{"formula": "Sc2I2Br", "sg": "C2/m", "xc": "r²SCAN+rVV10", "valence-band separation E_v1 − E_v2 [eV]": 0.15}
{"formula": "BaDy2Se4", "sg": "Pnma", "xc": "r²SCAN+rVV10", "valence-band separation E_v1 − E_v2 [eV]": 0.03}
{"formula": "As1 Cl6 Fr2 Rb1", "sg": "Fm-3m", "xc": "r²SCAN+rVV10", "valence-band separation E_v1 − E_v2 [eV]": 1.04}
{"formula": "CsRbSnCl4", "sg": "I4mm", "xc": "r²SCAN+rVV10", "valence-band separation E_v1 − E_v2 [eV]": 2.72}
{"formula": "Rb3Ca2PaO6", "sg": "C2/m", "xc": "r2SCAN meta-GGA", "valence-band separation E_v1 − E_v2 [eV]": 0.00}
{"formula": "Cd(BrO3)2·2H2O", "sg": "P2_12_12_1", "xc": "r²SCAN+rVV10", "valence-band separation E_v1 − E_v2 [eV]": 0.00}
{"formula": "Ce1 S7 Sr3", "sg": "Imm2", "xc": "r²SCAN+rVV10", "valence-band separation E_v1 − E_v2 [eV]": 0.21}
{"formula": "O5 Si1 W1", "sg": "C2/c", "xc": "r2SCAN meta-GGA", "valence-band separation E_v1 − E_v2 [eV]": 0.18}
{"formula": "Ni3 Rb2 Se4", "sg": "Fddd", "xc": "r2SCAN meta-GGA", "valence-band separation E_v1 − E_v2 [eV]": 0.00}
{"formula": "Au1 Cl3 Rb4", "sg": "Cmmm", "xc": "r²SCAN+rVV10", "valence-band separation E_v1 − E_v2 [eV]": 0.95}
{"formula": "Bi1 Mo1 Na1 O8 W1", "sg": "I-4", "xc": "r2SCAN meta-GGA", "valence-band separation E_v1 − E_v2 [eV]": 0.78}
{"formula": "Cs3Y2I9", "sg": "P63/mmc", "xc": "r²SCAN+rVV10", "valence-band separation E_v1 − E_v2 [eV]": 0.00}
{"formula": "cubic K2SiF6", "sg": "Fm-3m", "xc": "r2SCAN meta-GGA", "valence-band separation E_v1 − E_v2 [eV]": 0.00}
{"formula": "Cs2 K1 Li1 Se2", "sg": "Ibam", "xc": "r²SCAN+rVV10", "valence-band separation E_v1 − E_v2 [eV]": 0.00}
{"formula": "F10 Fr1 La3", "sg": "Fm-3m", "xc": "r2SCAN meta-GGA", "valence-band separation E_v1 − E_v2 [eV]": 0.00}
{"formula": "F7 Rb3 Ti1", "sg": "P4/mbm", "xc": "r2SCAN meta-GGA", "valence-band separation E_v1 − E_v2 [eV]": 0.00}